First-principles data

r2SCAN+rVV10 predicts that C16H12CoN2O6 (P21/c) has a 2p orbital population per C atom (occupied states) of 2.5, a centre of gravity of the occupied C 2p states with respect to the top of the valence band of -5.45 eV, a 2p orbital population per O atom (occupied states) of 4.8 and a centre of gravity of the occupied O 2p states with respect to the top of the valence band of -5.09 eV. r2SCAN+U predicts that monoclinic Cr(PO₄)F (C2/c) has a 3d orbital population per Cr atom (occupied states) of 3.8, a centre of gravity of the occupied Cr 3d states with respect to the top of the valence band of -3.47 eV, a 3p orbital population per P atom (occupied states) of 1.0, a centre of gravity of the occupied P 3p states with respect to the top of the valence band of -5.58 eV, a 2p orbital population per O atom (occupied states) of 4.9 and a centre of gravity of the occupied O 2p states with respect to the top of the valence band of -3.34 eV.